Simulation summary

Q: What does LAK on r2SCAN geometries give for an O atom (bonded to 2 In and 1 Zn; 3.70 Å from the defect) at interstitial H (charge +1; as a hydroxyl; nearest metals Ga at 2.5 Å, Zn at 2.5 Å, Ga at 2.7 Å, Ga at 3.4 Å and In at 3.4 Å) in amorphous InGaZnO4 generated with a cooling rate of 270 K/ps (remark: such values missed their lab check; a learned potential made the glass)?
A: The C_Q(¹⁷O) is 3.95 MHz.